Computed values

Formula; Space group; Case; Theory; Remark; Highest optical phonon frequency at Γ [cm⁻¹]
Pt3Hf5; P-4m2, No. 115; -; PET-MAD-S 1.6 (machine-learned potential); without LO-TO splitting; 225
ZnNi6Mo; P4/mmm, No. 123; constrained to the MoPd6Zn lattice; MACE-MPA-0 (machine-learned potential); without LO-TO splitting; 175
Bi3AuCu2Ca6; Immm, No. 71; -; DFT-r2SCAN; without LO-TO splitting; 192
CaB2Se4; Cccm, No. 66; constrained to the CaB2S4 lattice; DFT-PBEsol; without LO-TO splitting; 756
SnSe2 (stannic selenide); R-3m, No. 166; at a pressure of 1.5 GPa; vdW-DF3-opt1; without LO-TO splitting; 240
beta-krypton(II) fluoride; P4_2/mnm, No. 136; -; BEEF-vdW; without LO-TO splitting; 497
HgLaCsBr6; P312, No. 149; at a pressure of 1 GPa; DFT (LDA); without LO-TO splitting; 181
AuScCa2O6; Fm-3m, No. 225; -; DFT-r2SCAN; without LO-TO splitting; 843